OH-terminated β-Ga2O3(010) with 5.8 terminal and 5.8 bridging hydroxyls per nm², C atom (in C4H10GaO; bonded to 2 H, O and C) of the adsorbed product of the step O-GaEt2* + N2O → O-GaEt(OEt)* + N2 (earlier: GaEt3 binds at O-H and loses Et as C2H6), surface concentration Γ = 0.73 nm⁻² | HSE06 ΔSCF on r2SCAN+rVV10 geometries (remark: not checked against measurements; the product may have lower forms) | C 1s core-level shift (CLS) referenced to the C atom with 3 H and one C as neighbors in an isolated GaEt3 molecule: 1.06 eV
bare, distorted (100) surface of cubic TaN, surface Ta atom (bonded to 5 N, and to Cl of the adsorbate; 0.7 Å below the adsorbate-free surface's top heavy atom) beside reacted MoOCl4 (split into Cl4Mo (on N and Ta) and O (on Ta)), surface concentration Γ = 0.65 nm⁻² | RPBE ΔSCF on r2SCAN+rVV10 geometries (remark: its lab check passed, but had no case like this; the thin slab distorts; the surface is metastable, as it has a lower form; the slab is probably too thin, so it may be 0.4 eV off; its calibration, in a metal, may not carry over; other products may be lower) | Ta 4f7/2 BE (vs. EF, one-point calibration to experiment): 23.87 eV
t-phase HfO2 (space group P42/nmc) with 12.5 cation% Sc and 6.25 cation% W, fully relaxed Hf26Sc4W2O64 supercell, one special quasi-random structure | r2SCAN+rVV10 (remark: the tetragonal cell is distorted, and is tetragonal only on average) | ECN of O: 3.3 | d_mean(O), bond length: 2.111 Å
aqueous conversion of [TiO(C2H3O2)2(OH)2]²⁻ (distorted octahedral, singlet, ligand bound by 3 carboxyl O) to [TiO(C2H3O2)2(OH)2]²⁻ (square pyramidal, singlet, ligand bound by 2 carboxyl O), ligand, in any protonation state: acetate | PBE0-D3(BJ)/SMD//B3LYP-D4 with no outer waters (remark: not checked against measurements) | standard-state Gibbs free energy change (25 °C): 2.8 kJ mol⁻¹
amorphous Ru50Ti50 with one Ru atom replaced by P, averaged over sites | RPBE on r2SCAN geometries (remark: not checked against measurements; a learned potential made the glass) | E_sub (vs. bulk P and bulk Ru): -1.22 eV
clean W(110) surface, Cl atom (in Cl3W; bonded to W, and to W of the surface; one of 2 alike) of the adsorbed product of the step WCl4* → WCl3* + Cl* (earlier: WCl5 dissociates at its bond to Cl), surface concentration Γ = 0.88 nm⁻² | PBEsol ΔSCF on r2SCAN+rVV10 geometries (remark: its lab check passed, but had no case like this; the product may have lower forms) | Cl 2p3/2 BE (vs. EF, one-point calibration to experiment): 198.73 eV
bixbyite lanthanum(III) oxide, P interstitial (P_{i}) | DD-RSH-CAM (remark: a lower state may be missing; this method missed its lab check) | highest stable charge q: 5 e | minimum stable charge q_min: -3 e
bare GaAs(110) following bromine adsorption, 8.9 × 10¹⁴ cm⁻² Br added, reaction HBr(g) → Br(surface) + 1/2 H2(g), 1.35 nm² supercell | RPBE//r2SCAN+rVV10 (remark: r2SCAN+rVV10 missed its lab check on metals; a rebuilt layer, which a real surface needn't reach) | mean energy of reaction for building up this coverage from zero: -0.63 eV
clean Mo(110) surface, band of the symmetric Mo-Cl stretch of Cl bonded to two Mo (one mode per cell) at the reacting site after the step MoCl5 → MoCl4* + Cl*, 1.1 nm² surface cell | r2SCAN+rVV10 (remark: the product may have lower forms) | average interatomic distance in the bonds that stretch: 2.441 Å | Cartesian interatomic force constant along the bond: 5.9 eV/Å²
H loss from adsorbed SiH3CH3 to give SiH2CH3* and H* on the Ni/Si termination of NiSi(111) after preadsorption of 5.2 CH3/nm², supercell area of 1.16 nm² | optB88-vdW//rev-vdW-DF2 (remark: the same calculation in rev-vdW-DF2 missed its lab check on clean surfaces' barriers; DFT didn't follow the whole path) | activation energy (Ea) relative to the adsorbed reactant state: 0.72 eV | transition-state energy relative to the separately adsorbed products: 0.61 eV | difference in gas-referenced transition-state energy between the covered and clean surfaces (covered − clean): 0.49 eV
amorphous In-Ga oxide (In:Ga = 2:1), H atom (neighbours Ga at 1.67 Å (which has 4 O), In at 2.06 Å (5 O); nearest O at 2.55 and 2.74 Å; H at 2.26 Å) at an O vacancy holding two H (charge 0; as two H on metals; the missing O was bonded to 1 In and 2 Ga; nearest metals Ga at 1.9 Å, Ga at 2.0 Å, In at 2.5 Å, In at 3.1 Å and In at 3.3 Å) | HSE06 on r2SCAN geometries (remark: such values missed their lab check, which had only other elements; a learned potential made the glass) | C_Q (e²qQ/h) of ²H: 0.075 MHz | asymmetry parameter of the nuclear quadrupole interaction: 0.07
Al7BN8 (Cm, monoclinic), Ta interstitial (Ta_{i}), atomically ordered alloy | DD-RSH-CAM (remark: a lower state may be missing; the guest may have taken a host atom's site; spin-orbit coupling matters here, and is left out; less sure for a partly filled d or f shell; an unsure finite-size correction; this method missed its lab check) | charge-state transition level (5+/3+) referenced to the VBM: 1.30 eV | charge-state transition level (5+/3+) under the CBM: 4.60 eV
fluorinated m-HfO2(001) with 7.6 bridging F/nm², surface Hf atom (bonded to 5 O and 2 F, and to F of the adsorbate; 1.3 Å below the adsorbate-free surface's top heavy atom) beside reacted NF3 (split into NO (with O from the slab, with no bond to the surface) and 3 × F (on Hf)), surface concentration Γ = 0.95 nm⁻² | HSE06 ΔSCF on r2SCAN+rVV10 geometries (remark: its lab check passed, but had no case like this; one of several forms of this termination; the surface is metastable, as it has a lower form; its calibration, in a metal, may not carry over; other products may be lower; less sure for a transition metal in a compound) | binding energy Eb of the hafnium 4f7/2 level with respect to the vacuum level of the surface without adsorbates (calibrated to one measured line): 23.06 eV
the gas-phase protolysis TaBr2Cl3 + HCl → TaBrCl4 + HBr | ωB97M-V//ωB97X-D3(BJ) (remark: this method missed its lab check on activation energies) | singlet TS enthalpy relative to isolated reactants (T = 298 K): 15.6 kJ mol⁻¹
CoSi2 (cobalt disilicide) (Fm-3m, cubic), B interstitial (B_{i}), most stable site, B replaces Co and kicks it off its lattice site, B bonded to 8 Si, displaced Co off-lattice, B from B2H6 releasing H2 | r2SCAN+rVV10 on rescaled r2SCAN geometries (remark: not checked against measurements; the lowest interstitial has a host atom off its site, which may take a high barrier to reach; in the undisturbed crystal it would dissolve less, bind to vacancies much more strongly and perhaps move faster) | solution energy E_sol excluding zero-point energy: 0.72 eV | solution energy E_sol with r²SCAN ZPE: 0.36 eV
WC (P-6m2), Br trapped at a vacancy of W, Br next to 6 C and 2 W | r²SCAN (remark: rough, from a coarse k-mesh) | relaxation volume: 5.1 Å3
the reaction SiCl4* → SiCl3* + Cl* on Si-terminated TaSi2(10-12) precovered with 17.7 Ta per nm², 1.53 nm² cell | rev-vdW-DF2 (remark: this method missed its lab check on clean surfaces' barriers; the surface itself rearranges; an adsorbed state may be short-lived; it may split as it lands; the layer has a lower arrangement that the search missed; the path may rise further; only an estimate, as no saddle converged; further bonds break past the saddle) | activation energy (Ea) relative to the adsorbed reactant state: 0.04 eV
α-cristobalite SiO2(101) with a single-silanol density of 4.9 nm⁻², band of the antisymmetric C-H stretch of CH3 bonded to N (the higher in wavenumber of 2 such; one mode per cell) at the reacting site after the step O-HfCl3* + MeNH2 → O-HfCl2(NHMe)* + HCl (earlier: HfCl4 binds at O-H and loses Cl as HCl), 1.6 nm² surface cell | GGA-PBEsol (remark: not checked against measurements; another conformer than in r2SCAN+rVV10; the product may have lower forms) | integrated IR absorption intensity per cell, polarised along the surface normal: 4.4 km/mol
vitreous Y2Si2O7, reaction Si-O + NH3 → Si-NH2 + H-O of one molecule with one Si-O bond, lowest obtained in a survey of bonds of the same type | r2SCAN+rVV10 (remark: barely checked against measurements; a learned potential made the glass; probably about 0.2 eV too low, to judge by coupled cluster on molecules; the search is unsure in glasses with a metal; the attacked bond doesn't fully break) | TS energy (relative to the isolated molecule and bare glass): 0.35 eV
reaction Ru(EtCp)(dmpd)* → Ru(EtCp)* + dmpd* on Ru(10-15) precovered with 5.9 CO per nm², 1.69 nm² cell, dmpd: 2,4-dimethylpentadienyl | RPBE//rev-vdW-DF2 (remark: the barrier may be too high, as the path starts above the reactants' lowest state; the clean surface was searched harder than the layer; only an estimate, as no saddle converged; the top lies below the separated reactants or products) | difference in gas-referenced transition-state energy between the covered and clean surfaces (covered − clean): 2.10 eV
In-Ga-Zn oxide (amorphous, 1:3:6 metal atomic ratio), O atom (bonded to 1 Ga and 2 Zn at 1.83 to 1.96 Å), quenched structure 6, no defects | r²SCAN (remark: such values missed their lab check; a learned potential made the glass) | C_Q (e²qQ/h) of ¹⁷O: 3.37 MHz | asymmetry parameter of the nuclear quadrupole interaction: 0.64
AlOs (Pm-3m, cubic), W in solid solution, chemical-potential range limited by precipitation of the pure elements or by vacancies forming spontaneously, without other compounds as competing phases | PBEsol on r2SCAN geometries (remark: the same calculation in r2SCAN missed its lab check; may not be converged with the cell's size; this route is in doubt) | Os-rich equilibrium activation enthalpy of diffusion via V_Os, with its most stable site as the zero of energy: 5.73 eV | Al-rich equilibrium activation enthalpy of diffusion via V_Os, with its most stable site as the zero of energy: 3.62 eV
gaseous CF2C(OH)CHC(CF3)OH | PBE0-D3(BJ) | dipole moment (magnitude): 3.64 D | highest occupied molecular orbital energy: -6.56 eV | calculated HOMO-LUMO gap (E_LUMO − E_HOMO): 5.48 eV | E_ZPE: 225.6 kJ mol⁻¹ | S°(298 K): 436 J/(mol K)
gaseous MnMe(CO)4, name: tetracarbonyl(methyl)manganese | binary-encounter-Bethe (BEB) theory on G0W0 levels//ωB97X-D3(BJ) (remark: not checked against measurements) | ⟨σ_ion v⟩ for Maxwellian electrons at kT_e = 2 eV: 5e-16 m³/s | ⟨σ_ion v⟩ for Maxwellian electrons at kT_e = 3 eV: 3.4e-15 m³/s | ⟨σ_ion v⟩ for Maxwellian electrons at kT_e = 5 eV: 2.1e-14 m³/s | ⟨σ_ion v⟩ for Maxwellian electrons at kT_e = 10 eV: 1.2e-13 m³/s
monoclinic ZrO2 (P21/c), Fe on Zr's site, net spin 4 μB at charge 0 and 5 μB at charge -1 | HISS (remark: the spin is unsure; such values missed their lab check) | emission FWHM at 0 K for electron capture in charge state 0: 0.65 eV
amorphous-phase In2O3, O atom (bonded to 4 In; 2.90 Å from the defect) at an O vacancy (charge +2; the missing O was bonded to 3 In; nearest metals In at 2.3 Å, In at 2.3 Å, In at 2.6 Å, In at 3.0 Å and In at 3.5 Å) | HSE06 on r2SCAN geometries (remark: such values missed their lab check; a learned potential made the glass; includes a lasting rearrangement of the glass) | C_Q (e²qQ/h) of ¹⁷O: -2.93 MHz
heavily doped InGaZnO4 (R3m) in which 1.4×10²¹ tantalum atoms per cm³ replace 11.1% of the zinc atoms, crystal with separate Ga and Zn layers, neutral dopants in a periodic supercell, undoped r2SCAN lattice parameters, Cs site symmetry, without SOC | TASK on r2SCAN geometries (remark: not checked against measurements; another form is close in energy, and other methods may prefer it) | Fermi level relative to the conduction band minimum of the undoped host at the same electron concentration with a jellium background: 1.813 eV
Rh(CH2CHCH2)(CO) adsorbed on the Rh(100) surface | rev-vdW-DF2 | shortest bond from adsorbate Rh to surface Rh: 2.56 Å | shortest adsorbate-to-substrate C–Rh bond distance: 2.03 Å | max. C-C bond length (adsorbate): 1.47 Å | maximum Rh–C bond distance in the adsorbate: 2.29 Å | internal Rh-H bond length of the adsorbate: 1.94 Å | internal C-H bond length of the adsorbate: 1.15 Å
SiGe:O (F-43m, N_O = 3.7×10²⁰ cm⁻³, 1.56% of Si sites), alloy with chemical order, periodic uncharged dopants, r2SCAN-optimized lattice of the undoped material, site-symmetry group 3m, spin-orbit effects ignored | TASK on r2SCAN geometries (remark: not checked against measurements; another form is close in energy, and other methods may prefer it) | Ω_cell × rms electron–dopant matrix element Mkk′ for k and k′ 0.57 Å⁻¹ apart at 0.04 eV from the band edge: 55 eV Å³
entrance-channel complex of the gas-phase Sn(OH)2Cl2 + H2O → Sn(OH)3Cl + HCl protolysis, multiplicity = 1 | ωB97M-V//ωB97X-D3(BJ) (remark: not checked against measurements) | relative enthalpy at 298 K (vs. separated reactants): -55.3 kJ mol⁻¹
extra O atom at an interstitial site near the amorphous Al2O3/amorphous SiO2 interface, 4.7 Å deep in the a-Al2O3 layer measured from interface 1, with bonds to 2 Al and 1 O when charged +1, and to 3 Al when charged -2 | HSE (remark: one site in one model; includes a wider rearrangement of the stack; not converged with the cell's size; its depth differs with its charge; this method missed its lab check) | effective U for charge state 0: 2.31 eV
AlH2(N(CH3)3) adsorbed on Al-terminated D023-ZrAl3(110) | rev-vdW-DF2 | net adsorbate charge (Bader partitioning of the electron density): -0.60 e | change in work function due to adsorption of one adsorbate per 1.47 nm²: -1.16 eV | highest-frequency harmonic mode of the adsorbate: 3052 cm^-1